Simulation summary

amorphous InGaZnO4 of low density (5.53 g/cm³), In atom (neighbours O at 2.05, 2.18, 2.20 and 2.31 Å; nearest metal Zn at 3.04 Å; 1.93 Å from the defect) with the most spin in its sphere at an O vacancy holding one H (charge 0; as H on metal; the missing O was bonded to 2 In and 1 Zn; nearest metals In at 1.9 Å, In at 2.3 Å, Zn at 2.4 Å, In at 3.2 Å and Zn at 3.3 Å) by r2SCAN (remark: not checked against measurements; a learned potential made the glass; this method's Ga and In couplings were 30 to 70% too small in two measured radicals; the isotropic part lacks core polarization; this form is never the stable one in HSE06) => Fermi contact term for ¹¹⁵In 4706 MHz, weakest principal hyperfine coupling to the indium-115 nucleus 4603 MHz, second-strongest principal hyperfine coupling to the indium-115 nucleus 4604 MHz, ¹¹⁵In hyperfine coupling tensor principal component (largest in magnitude) 4911 MHz